First-principles data

| compound | system | theory | remark | result |
|---|---|---|---|---|
| amorphous SiO2 with a surface OH concentration of 4.1 per nm² | reaction O-H* + SiH3(NMe2) → O-SiH3* + HNMe2 (first ligand exchange), 1.45 nm² slab cell | transition-state theory on r2SCAN+rVV10 | this method missed its lab check on barriers; a lower path may exist; one patch of a glass that a learned potential made; the products lie above the transition state | log10 of the rate of crossing the barrier in s⁻¹ (from the gas at 1 Torr, per free site, 400 °C) 4.2; log10 of the rate constant of crossing the barrier in s⁻¹ (from the adsorbed state, 100 °C) 10.5; log10 of the rate constant of crossing the barrier in s⁻¹ (from the adsorbed state, 200 °C) 10.7; log10 of the rate constant of crossing the barrier in s⁻¹ (from the adsorbed state, 300 °C) 10.9; log10 of the rate constant of crossing the barrier in s⁻¹ (from the adsorbed state, 400 °C) 11.0 |
| InGaZnO4 (amorphous, bare surface) | surface O atom (bonded to 2 Ga, and to In of the adsorbate; 0.3 Å below the adsorbate-free surface's top heavy atom) beside intact adsorbed (3-dimethylaminopropyl)dimethylindium, surface coverage 0.86 nm⁻² | PBEsol ΔSCF on r2SCAN+rVV10 geometries | its lab check passed, but had no case like this; one small patch, and a learned potential made the glass; partly dissociated, with a bond stretched by over 18%; at best metastable, as a reacted form is lower | core-level O 1s binding energy (from the vacuum level of the adsorbate-free surface, calibrated to one measured line) 536.18 eV; core-level O 1s binding-energy shift (relative to the substrate's own line) 0.09 eV |
| interstitial H near the a-HfO2/a-InGa3Zn2O8 interface | 4.9 Å inside a-InGa3Zn2O8 from interface 1, coordinated by 1 O (q = +1) or by 1 Ga and 1 Zn (q = -1) | HISS | one site in one model; one charge is only metastable; the glass itself may hold the carrier; its depth differs with its charge; the same calculation in HSE06 missed its lab check | transition level above valence band of amorphous InGa3Zn2O8 (+1/-1) 4.34 eV |
| O solute at the Σ5(310)[001] STGB in bcc Mo | one Mo atom replaced by solute per 0.78 nm² of GB, 0.8 Å from the boundary plane | DFT (r2SCAN) | this method missed its lab check; the solute relaxes over 1 Å off that site | segregation energy from an interstitial site in bulk Mo (negative if bound) -1.29 eV |